Calculated properties

r2SCAN meta-GGA run on tetragonal copper dialuminide in I4/mcm, substitutional In impurity at the Al site (In_Al) finished: Bader charge of In = -0.08 e, magnetic moment of In = 0.0 μB, relaxation volume = 7.8 Å³, shortest In-Cu distance = 2.65 Å, shortest In-Al distance = 2.78 Å
RPBE-D3//r2SCAN+rVV10 run on HNMe2 adsorbed on amorphous Al2O3 with 7.2 F per nm², intact molecule, surface coverage 0.90 nm^-2 (remark: not checked against measurements; one small patch, and a learned potential made the glass; the surface is metastable, as it has a lower form) finished: adsorption energy (negative if bound) = -1.92 eV
r2SCAN+rVV10 run on bare Cu(111), reaction RuCpEt(CO)2 → C9H9O2Ru* + H* (by C-H scission; RuCpEt(CO)2 = dicarbonyl(cyclopentadienyl)(ethyl)ruthenium), 0.88 nm² cell (remark: not checked against measurements) finished: reaction energy (from the separated reactants to the adsorbed products) = -0.78 eV
r2SCAN+rVV10 run on TiN(111) fully covered by NH groups sitting where the next N atoms would be, MoO2Cl2 adsorbed, 0.93 nm² periodic slab model (remark: crowded by its periodic images; the adsorbed molecule is an ion) finished: shortest distance from the molecule's O to the surface's H = 2.18 Å, shortest distance from the molecule's Cl to the surface's H = 2.59 Å, net Bader charge of the adsorbed molecule = -0.63 e
LAK on r2SCAN+rVV10 geometries run on 2H-WSe2 (P63/mmc) with Ta on 2% of the W sites (3.2×10²⁰ cm⁻³), bulk layered crystal, periodic array of neutral dopants, at the undoped r2SCAN+rVV10 lattice, no spin-orbit coupling (remark: the same calculation in HSE06 missed its lab check) finished: optical effective mass along c (undoped host with as many holes in rigid bands) = 0.886 m_e, optical effective mass perpendicular to c (undoped host with as many holes in rigid bands) = 0.801 m_e
r2SCAN meta-GGA run on Σ99 (771)[1-10] symmetric tilt grain boundary in fcc Au (remark: a lower structure may exist; may depend on the cell's size) finished: shortest Au-Au distance = 2.69 Å
RPBE + transition-state theory with r2SCAN vibrations run on orthorhombic iridium monosilicide in Pnma, 0.2 at.% Ir-rich (remark: the same calculation in r2SCAN missed its lab check on diffusion in compounds; the perfect crystal would probably distort at 0 K; the crystal distorts easily, so it may depend on the cell; may not be converged with the cell's size; a lower path may exist) finished: Arrhenius activation energy at 300 °C of the net-transport (not tracer) diffusivity of whole formula units (along b) = 1.96 eV, log10 of the net-transport (not tracer) diffusivity of whole formula units in cm²/s at 100 °C (along b) = -31.0, log10 of the net-transport (not tracer) diffusivity of whole formula units in cm²/s at 300 °C (along b) = -21.8, log10 of the net-transport (not tracer) diffusivity of whole formula units in cm²/s at 400 °C (along b) = -19.2
HSE06 on r2SCAN+rVV10 geometries run on α-PbO₂-type TiO₂ supercell of 8 formula units with 1 Ti replaced by Mg and another 2 by Ta, lowest-energy config. found, stress σ = 0, s.g. P1 (remark: not checked against measurements; the α-PbO2-type cell's phonons weren't tested) finished: calculated band gap = 4.40 eV
r2SCAN + Boltzmann transport with a constant mean free path run on ScNi2Ga in Fm-3m, r2SCAN structure (remark: not checked against measurements) finished: transverse orbital magnetoresistance Δρ/ρ (averaged over three axes, with field times mean free path at 100 T nm) = 0.80 %, transverse orbital magnetoresistance Δρ/ρ (averaged over three axes, with field times mean free path at 1000 T nm) = 25 %, longitudinal orbital magnetoresistance Δρ/ρ (averaged over three axes, with field times mean free path at 100 T nm) = 0.26 %, longitudinal orbital magnetoresistance Δρ/ρ (averaged over three axes, with field times mean free path at 1000 T nm) = 7.0 %
r2SCAN meta-GGA run on polar Pca2₁ phase of Hf₀.₅Zr₀.₅O₂ with 3.12 cat.% Ba and compensating vacancies on 1.56% of O sites, (001) film, +2% epitaxial strain, one Zr₁₆Hf₁₅BaO₆₃ SQS supercell (remark: not checked against measurements) finished: mean static permittivity (at fixed strain) = 27.4, static permittivity normal to the film (at fixed strain) = 28.9, mean optical permittivity = 4.82, static permittivity along the long axis a (at fixed strain) = 22.3, static permittivity along b (at fixed strain) = 31.0, static permittivity along the polar axis c (at fixed strain) = 28.9
r2SCAN+rVV10 run on hydroxylated monoclinic ZrO2(-111), with 4.5 bridging OH per nm², reaction OH* + CF3COOH → O2CCF3* + H2O (surface group's replacement), 1.33 nm² cell (remark: a more strongly bound state lies off this path) finished: zero-point correction to the adsorption energy before reaction = 0.00 eV
LAK + defect scattering theory run on tetragonal Ru₂Al₃ in I4/mmm, substitutional C (C_Al) in the off-centre configuration, Wyckoff position 2a of Al (remark: not checked against measurements) finished: residual resistivity in the dilute limit (averaged over directions) = 35.9 μΩ cm per at.%
PBE0-D3(BJ)//ωB97X-D3(BJ) run on the gas-phase dissociative ionization e⁻ + SiMeBr2 → SiBr2⁺ + CH3 + 2 e⁻ (remark: not checked against measurements) finished: thermochemical threshold energy at 0 K = 11.28 eV
r2SCAN on r2SCAN+rVV10 geometries run on bare Rh(111) surface, Cl atom (in ClSi; bonded to Si) of reacted SiCl2 (split into ClSi (on Rh) and Cl (on Rh)), adsorbed at an areal density of 1.01/nm² (remark: other products may be lower) finished: Bader charge of Cl (ground state) = -0.73 e, Bader charge of Cl (with the core hole, counting its charge) = -0.08 e, adsorbate's gain of Bader electrons with the core hole (which overstates the charge transfer) = 0.91
rev-vdW-DF2 run on MoF₄ on B/Mo(110) at an B precoverage of 23.2 atoms/nm², periodic surface cell of 1.12 square nanometres (remark: an adsorbed state may be short-lived; a ligand has nearly left the adsorbed molecule) finished: net Bader charge on the adsorbate = -0.38 e, work function change on adsorption = 0.84 eV, highest harmonic wavenumber of the adsorbate = 644 cm-1
r2SCAN-D4//ωB97X-D3(BJ) run on gas-phase dissociative electron attachment e⁻ + c-C4HF7 → C4HF6 (SMILES F[C]1C(F)C(F)(F)C1(F)F) + F⁻, parent molecule: heptafluorocyclobutane (remark: not checked against measurements) finished: thermochemical threshold energy at 0 K = 1.46 eV
HSE06 on r2SCAN geometries run on am-InGaZnO₄, O atom (neighbours Ga at 1.84 Å (which has 3 O), Zn at 1.95 Å (4 O), Zn at 2.09 Å (4 O), In at 2.56 Å (6 O); 3.19 Å from the defect) at an O vacancy (charge +1; the missing O was bonded to 1 Ga and 2 Zn; nearest metals Ga at 1.7 Å, Zn at 2.1 Å, Zn at 2.4 Å, Ga at 3.2 Å and Ga at 3.4 Å) (remark: a learned potential made the glass; it may ionize in a larger cell; this form is never the stable one in HSE06) finished: net s spin on the atom (in its PAW sphere) = 0.006 electrons, net p spin on the atom (in its PAW sphere) = 0.051 electrons
HSE06 ΔSCF on r2SCAN+rVV10 geometries run on α-cristobalite SiO₂(101) with 4.9 Q³ silanols/nm², C atom (in C10H24N3W; bonded to 3 H and N; one of 2 alike) of the adsorbed product of the step O-H* + W(NtBu)2(NMe2)2 → O-W(NtBu)2(NMe2)* + HNMe2, adsorbed at an areal density of 0.61/nm² (remark: its lab check passed, but had no case like this; the product may have lower forms) finished: core-level C 1s binding energy (from the vacuum level of the adsorbate-free surface, calibrated to one measured line) = 291.25 eV
HSE06 hybrid DFT run on rutile titanium dioxide, Al-vacancy pair (Al_Ti–V_O), charge state 0, total spin 1/2, approximate point group C1 finished: net spin on all the Al atoms = 0.00 electrons, net spin on all the O atoms = 0.05 electrons, net spin on all the Ti atoms = 0.94 electrons
LAK ΔSCF on r2SCAN geometries run on amorphous phase of In-Ga-Zn-O with 4:1:1 cation stoichiometry, O atom (of a hydroxyl; neighbours In at 2.20 Å (which has 6 O), Zn at 2.23 Å (4 O), In at 2.33 Å (6 O); H at 0.974 Å; 0.97 Å from the defect) at interstitial H (charge +1; as a hydroxyl; nearest metals In at 2.6 Å, Zn at 2.6 Å, In at 2.7 Å, In at 2.8 Å and Ga at 3.2 Å) (remark: a learned potential made the glass; without the cell's charged background, about 0.2 eV higher per unit of positive charge) finished: core-level O 1s binding-energy shift (relative to its element's mean in the defect-free film) = 2.24 eV
r2SCAN+rVV10//rev-vdW-DF2 run on CH₃CH(CH₃)NCHCH₃(ads) → CH₃CH(CH₃)NCCH₃(ads) + H(ads) on NiAl(110) with mixed Al/Ni termination (remark: the same calculation in rev-vdW-DF2 missed its lab check) finished: activation barrier from the adsorbed reactant = 0.38 eV, energy of the transition state relative to the gas-phase reactant = -0.73 eV
optB88-vdW//rev-vdW-DF2 run on reaction Ir(Me-amd)(CO)2* + O* → Ir(CO)2* + CH3NC(CH3)(O)NCH3* on Ir(111), Me-amd: N,N'-dimethylacetamidinate (remark: the same calculation in rev-vdW-DF2 missed its lab check; only an estimate, as no saddle converged; further bonds break past the saddle) finished: activation barrier from the separately adsorbed reactants = 1.42 eV
HSE06-D3//r2SCAN+rVV10 run on Hf(NMe2)4 adsorbed on Ge(100)-(2×1), with one OH and one H on each dimer, and every OH on the same side of the row, intact molecule, surface coverage 0.78 nm^-2 (remark: not checked against measurements; at best metastable, as a reacted form is lower in r2SCAN+rVV10) finished: adsorption energy (negative if bound) = -1.31 eV
HSE06-D3//r2SCAN+rVV10 run on atomic H adsorbed on 4H-SiC(000-1), with one H on each top C atom, areal density of adsorbates: 1.02 nm⁻² (remark: not checked against measurements) finished: adsorption energy (negative if bound) = -0.03 eV, adsorption energy (against half a free H2 molecule) = 2.23 eV